Computed values

r²SCAN gives a Ga atom (with a share of the trapped electrons; neighbours O at 1.89, 1.90 and 2.03 Å; nearest metal In at 2.62 Å; 2.48 Å from the defect) at interstitial H (charge -1; as a hydroxyl; nearest metals Ga at 2.5 Å, Ga at 2.5 Å, Ga at 2.6 Å, Ga at 2.6 Å and Ga at 3.0 Å) in amorphous indium-gallium oxide (1:5 In:Ga) (remark: not checked against measurements; a learned potential made the glass; metals trap two of the electrons, and in HSE06 such forms are almost never as stable as charge +1; without the cell's charged background, about 0.2 eV higher per unit of positive charge; with the core hole its sign may differ) an initial-state contribution to the Ga 1s binding energy shift from the average over Ga atoms in the defect-free film of -0.07 eV and a defect-induced initial-state shift in the Ga 1s binding energy of the same atom of -0.14 eV.
r²SCAN gives a Ga atom (bonded to 4 O; 3.80 Å from the defect) at interstitial H (charge -1; as a hydroxyl; nearest metals Zn at 2.4 Å, Zn at 2.5 Å, Ga at 2.6 Å, Ga at 2.7 Å and Zn at 2.7 Å) in amorphous Ga-Zn oxide (Ga:Zn = 1:1) (remark: not checked against measurements; a learned potential made the glass; metals trap two of the electrons; includes a lasting rearrangement of the glass; without the cell's charged background, about 0.2 eV higher per unit of positive charge; with the core hole its sign may differ) an initial-state contribution to the Ga 1s binding energy shift from the average over Ga atoms in the defect-free film of 0.18 eV and a defect-induced initial-state shift in the Ga 1s binding energy of the same atom of -0.12 eV.
r²SCAN predicts that a Ga atom (with a share of the trapped electrons; neighbours O at 1.89, 1.93 and 1.95 Å; nearest metal In at 2.71 Å; 1.59 Å from the defect) at an O vacancy (charge 0; the missing O was bonded to 1 In and 2 Ga; nearest metals Ga at 1.6 Å, In at 1.7 Å, Ga at 1.9 Å, Ga at 3.0 Å and Ga at 3.4 Å) in amorphous indium-gallium oxide (1:2 In:Ga) (remark: not checked against measurements; a learned potential made the glass; with the core hole its sign may differ) has an initial-state contribution to the Ga 1s binding energy shift from the average over Ga atoms in the defect-free film of 0.21 eV and a defect-induced initial-state shift in the Ga 1s binding energy of the same atom of 0.17 eV.
r²SCAN predicts that a Ga atom (bonded to 4 O; 3.53 Å from the defect) at an O vacancy (charge +2; the missing O was bonded to 1 Ga and 3 Zn; nearest metals Zn at 2.5 Å, Zn at 2.7 Å, Zn at 2.8 Å, Zn at 2.9 Å and Ga at 3.0 Å) in amorphous gallium-zinc oxide (1:2 Ga:Zn) (remark: not checked against measurements; a learned potential made the glass; includes a lasting rearrangement of the glass; without the cell's charged background, about 0.2 eV higher per unit of positive charge; with the core hole its sign may differ) has an initial-state contribution to the Ga 1s binding energy shift from the average over Ga atoms in the defect-free film of -0.02 eV and a defect-induced initial-state shift in the Ga 1s binding energy of the same atom of -0.09 eV.